reactant complex (RC) of the oxidative addition RuCl4(g) + N2H4(g) → Ru(NH2)2Cl4(g), calculated as a singlet
functional: ωB97X-D3(BJ)
remark: spin-contaminated
length of the N-N bond cleaved in the reaction: 1.44 angstrom
Mayer bond index of the scissile N–N bond: 1.05
Ru···N separation for the shorter bond made in the reaction: 2.15 angstrom
Ru-N Mayer index, shorter of the reaction's new bonds: 0.52
Ru–N bond length (longer bond formed by the reaction): 3.14 angstrom
Mayer bond order of the longer Ru-N bond formed in the reaction: 0.04

transition state of the gas-phase oxidative addition Pt(CH3)2(cod) + N2H4 → Pt(CH3)2(NH2)2(cod), singlet path; cod: 1,5-cyclooctadiene
functional: ωB97X-D3(BJ)
remark: spin-contaminated
scissile N–N bond length: 2.00 angstrom
MBO(N–N) for the bond being broken: 0.57
Pt-N distance of the shorter forming bond: 2.09 angstrom
Mayer bond order of the shorter forming Pt-N bond: 0.55
length of the longer forming Pt–N bond: 2.24 angstrom
Pt-N Mayer bond order of the longer forming bond: 0.47